First-principles data

Q: What does r2SCAN+rVV10 give for a free-standing (-101) slab of monoclinic (P21/c) ZrO₂ with 8 cation layers (exchange of one O for 2 F on both faces, 3 per face per 35 Å² cell) (remark: not checked against measurements)?
A: The bulk-referenced out-of-plane strain between cation planes 1 and 2 (labeled from the surface, two-face average) is 9.7 %, the bulk-referenced out-of-plane strain between cation planes 2 and 3 (labeled from the surface, two-face average) is 2.2 %, the bulk-referenced out-of-plane strain between cation planes 3 and 4 (labeled from the surface, two-face average) is -0.9 % and the bulk-referenced out-of-plane strain between cation planes 4 and 5 (labeled from the surface, two-face average) is -0.9 %.

Q: What does r2SCAN+rVV10 give for a slab model of the orthorhombic Pca21 HfO₂ (001) surface (free-standing, 2 cation layers) (spontaneous polarization along c, positive termination takes up 1 OH⁻ and negative termination 1 H⁺, both per 26 Å²) (remark: not checked against measurements)?
A: The cation interlayer relaxation Δd_1,2 vs. bulk (counted from the P+ surface) is -6.2 %.

Q: What does r2SCAN+rVV10 give for a free-standing (100) film of 8 cation layers cut from polar orthorhombic (Pca21) Hf0.5Zr0.5O2 (polar axis c, Hf and Zr in alternate planes, with 2 H2O taken up on each face per 26 Å² cell) (remark: not checked against measurements)?
A: The cation interlayer relaxation Δd_1,2 vs. bulk (counted from the P+ surface) is 0.9 %, the cation interlayer relaxation Δd_2,3 vs. bulk (counted from the P+ surface) is 0.1 %, the cation interlayer relaxation Δd_3,4 vs. bulk (counted from the P+ surface) is 0.1 %, the cation interlayer relaxation Δd_4,5 vs. bulk (counted from the P+ surface) is 0.0 %, the cation interlayer relaxation Δd_5,6 vs. bulk (counted from the P+ surface) is 0.1 % and the cation interlayer relaxation Δd_6,7 vs. bulk (counted from the P+ surface) is 0.2 %.

Q: What does r2SCAN+rVV10 give for a free-standing (11-20) film of 2 cation layers cut from α (corundum, R-3c) Al2O3 (indexed on a 4.8 × 4.8 × 13.0 Å cell, bare) (remark: this method missed its lab check; it may have no barrier to the lower form; only metastable)?
A: The bulk-referenced out-of-plane strain between cation planes 1 and 2 (labeled from the surface, two-face average) is -2.6 %.